LDA (VWN) predicts that orthorhombic Hf6NbCr2In3 [Cmmm, No. 65] (remark: doubtful: it includes the strain energy of another functional's geometry) has an enthalpy of mixing ΔH_mix from the P4/mmm end members Hf2CrIn and Hf2NbIn of 18.05 meV atom⁻¹.